We ran HSE03 on monoclinic SbVS<sub>4</sub> [C2/m] and found that its computed band gap is 0.00 eV.